Simulation summary

r²SCAN gives Ca8RhAu2 [C2/m, no. 12] an energy width ΔE of the hyperbolic window of 0.00 eV and a mean imaginary part of the interband dielectric function from 800 to 2500 nm of 29.

r²SCAN predicts that LuPt2Si2 [P4/nmm, no. 129] has a Lu 5d electron count per atom (filled states) of 2.2, an E_F-referenced center of mass of the occupied Lu 5d partial DOS of -3.31 eV, a Lu 4f electron count per atom (filled states) of 14, an E_F-referenced center of mass of the occupied Lu 4f partial DOS of -5.45 eV, a Pt 5d electron count per atom (filled states) of 8.9 and an E_F-referenced center of mass of the occupied Pt 5d partial DOS of -4.80 eV.